Simulation summary

| compound | space group | case | method | log10 of the free holes per cm³ at 300 K | Fermi level at 300 K, above the valence-band top [eV] |
|---|---|---|---|---|---|
| Sn2ZnBeAs4 | I-4 | put: In, on: Sn, density: saturated, kelvin: 300, level: hse06-edges | py-sc-fermi, on r2SCAN's energies with HSE06's band edges | 19.3 | -0.02 |